Calculated properties

1. clean silicon (001) surface with a 2×1 reconstruction, reaction H2O(g) → OH* + H* (dissociative adsorption) at neighbouring atoms of two dimers in one row (bare Ge and bare Ge), periodic surface cell, 2.36 nm²: r2SCAN+rVV10 O-Ge distance at the transition state (a bond that the reaction forms) 1.94 Å, H-Ge distance at the transition state (a bond that the reaction forms) 1.75 Å, O-H distance at the transition state (a bond that the reaction breaks) 1.45 Å, lower bound on the transition state's imaginary frequency 1116 cm-1
2. clean germanium (001) surface with a 2×1 reconstruction, reaction H2O(g) → OH* + H* (dissociative adsorption) at neighbouring atoms of two dimers in one row (bare Ge and bare Ge), periodic surface cell, 2.56 nm²: r2SCAN+rVV10 O-Ge distance at the transition state (a bond that the reaction forms) 1.95 Å, H-Ge distance at the transition state (a bond that the reaction forms) 1.75 Å, O-H distance at the transition state (a bond that the reaction breaks) 1.43 Å, lower bound on the transition state's imaginary frequency 1143 cm-1